Calculations on Hf2Se (#194) with GGA-PBEsol yield a resistivity anisotropy ρ_max/ρ_min of 2.99, an electron-phonon resistivity at 300 K along the direction of highest conductivity of 43.98 μΩ cm, a line resistivity at 8 nm linewidth and 300 K (square cross-section) of 65.1 μΩ cm, an electron momentum relaxation time at 300 K (Drude model) of 14.3 fs, a DFT-PBEsol intraband plasma frequency of 2.46 eV and a Ziman resistivity ρe-ph at T = 77 K of 10.88 μΩ cm.
With GGA-PBEsol, we obtain for perovskite LiNiH3 a resistivity anisotropy ρ_max/ρ_min of 1.00, an electron-phonon resistivity at 300 K along the direction of highest conductivity of 4.71 μΩ cm, a line resistivity at 8 nm linewidth and 300 K (square cross-section) of 9.6 μΩ cm, an electron momentum relaxation time at 300 K (Drude model) of 26.5 fs, a DFT-PBEsol intraband plasma frequency of 6.27 eV and a Ziman resistivity ρe-ph at T = 77 K of 0.12 μΩ cm.
With GGA-PBEsol, we obtain for Ni3InSnSe2 (#166) a resistivity anisotropy ρ_max/ρ_min of 2.27, an electron-phonon resistivity at 300 K along the direction of highest conductivity of 29.97 μΩ cm, a line resistivity at 8 nm linewidth and 300 K (square cross-section) of 44.9 μΩ cm, an electron momentum relaxation time at 300 K (Drude model) of 9.7 fs, a DFT-PBEsol intraband plasma frequency of 3.70 eV and a Ziman resistivity ρe-ph at T = 77 K of 6.68 μΩ cm.
With GGA-PBEsol, we obtain for Ti3VSn2N2 (#156) a resistivity anisotropy ρ_max/ρ_min of 2.77, an electron-phonon resistivity at 300 K along the direction of highest conductivity of 16.63 μΩ cm and a line resistivity at 8 nm linewidth and 300 K (square cross-section) of 24.4 μΩ cm.